LiBi4Ta3O14 (C2/c) was studied in MACE-MPA-0 (machine-learned potential), where its modulus of rigidity (Hill average) equals 57.37 GPa, its Hill-averaged Young's modulus equals 145.2 GPa, its Poisson's ratio νH in the Hill approximation equals 0.265, its longitudinal wave velocity of the polycrystalline aggregate equals 4.546 km/s, its S-wave velocity of the polycrystalline material equals 2.569 km/s and its elastic Debye temperature θD equals 353.2 K.
MnPt2Co3 (C2/m, no. 12) was studied in MACE-MPA-0 (machine-learned potential), where its modulus of rigidity (Hill average) equals 94.76 GPa, its Hill-averaged Young's modulus equals 244.6 GPa, its Poisson's ratio νH in the Hill approximation equals 0.291, its longitudinal wave velocity of the polycrystalline aggregate equals 4.936 km/s, its S-wave velocity of the polycrystalline material equals 2.680 km/s and its elastic Debye temperature θD equals 378.2 K.
Sc2Co3Al (P63/mmc, no. 194) (cell parameters taken from Sc2Co3In) was studied in PET-OMat-S (machine-learned potential) (remark: doubtful: it relaxed to a cell whose proportions differ from the given one's by over 8%), where its modulus of rigidity (Hill average) equals 34.04 GPa, its Hill-averaged Young's modulus equals 89.87 GPa, its c11 equals 150.6 GPa, its c12 equals 67.94 GPa, its c13 equals 49.10 GPa and its c33 equals 123.8 GPa.
Within LDA, SiF4 (I-43m, no. 217) is found to have a modulus of rigidity (Hill average) of 7.75 GPa, a Hill-averaged Young's modulus of 20.19 GPa, a c11 of 22.00 GPa, a c12 of 14.60 GPa and a c44 of 12.64 GPa.
K3Tl2Br5 (I4/mmm, no. 139) was studied in MACE-MPA-0 (machine-learned potential), where its modulus of rigidity (Hill average) equals 5.70 GPa, its Hill-averaged Young's modulus equals 15.18 GPa, its c11 equals 22.50 GPa, its c12 equals 16.14 GPa, its c13 equals 6.04 GPa and its c33 equals 33.63 GPa.
Ag2ZnGeS2Se2 (Fmm2, no. 42) was studied in SevenNet-0 (machine-learned potential), where its modulus of rigidity (Hill average) equals 13.19 GPa, its Hill-averaged Young's modulus equals 36.28 GPa, its Poisson's ratio νH in the Hill approximation equals 0.376, its longitudinal wave velocity of the polycrystalline aggregate equals 3.642 km/s, its S-wave velocity of the polycrystalline material equals 1.625 km/s and its elastic Debye temperature θD equals 189.4 K.
Within MACE-MPA-0 (machine-learned potential), Mn3FePdNi3 (P4mm, no. 99) (remark: doubtful: it relaxed to a cell whose proportions differ from the given one's by over 8%) is found to have a modulus of rigidity (Hill average) of 50.68 GPa, a Hill-averaged Young's modulus of 137.2 GPa, a c11 of 190.4 GPa, a c12 of 120.5 GPa, a c13 of 153.2 GPa and a c33 of 176.8 GPa.
Within SG4, HgCd2Te3 (Imm2, no. 44) is found to have a modulus of rigidity (Hill average) of 13.54 GPa, a Hill-averaged Young's modulus of 36.60 GPa, a Poisson's ratio νH in the Hill approximation of 0.352, a longitudinal wave velocity of the polycrystalline aggregate of 3.014 km/s and a S-wave velocity of the polycrystalline material of 1.442 km/s.
Within PET-OMat-S (machine-learned potential), SrCuZnGe2 (I-4m2, no. 119) is found to have a modulus of rigidity (Hill average) of 35.39 GPa, a Hill-averaged Young's modulus of 89.00 GPa, a c11 of 117.6 GPa, a c12 of 25.35 GPa, a c13 of 37.55 GPa and a c33 of 114.8 GPa.
Ni2Ag2Cu3Al3 (Cm, no. 8) was studied in EAM (force field), where its modulus of rigidity (Hill average) equals 20.72 GPa, its Hill-averaged Young's modulus equals 58.09 GPa, its Poisson's ratio νH in the Hill approximation equals 0.402, its longitudinal wave velocity of the polycrystalline aggregate equals 4.361 km/s, its S-wave velocity of the polycrystalline material equals 1.765 km/s and its elastic Debye temperature θD equals 240.8 K.
LaKF4 (P4/mmm) (on the lattice of LaAgF4) was studied in r²SCAN, where its modulus of rigidity (Hill average) equals 32.85 GPa, its Hill-averaged Young's modulus equals 87.11 GPa, its c11 equals 159.2 GPa, its c12 equals 61.56 GPa and its c13 equals 55.91 GPa.
Within MACE-MPA-0 (machine-learned potential), Zr2FeRh (Cmmm, no. 65) is found to have a modulus of rigidity (Hill average) of 43.38 GPa, a Hill-averaged Young's modulus of 117.9 GPa, a Poisson's ratio νH in the Hill approximation of 0.359, a longitudinal wave velocity of the polycrystalline aggregate of 4.874 km/s, a S-wave velocity of the polycrystalline material of 2.283 km/s and an elastic Debye temperature θD of 297.5 K.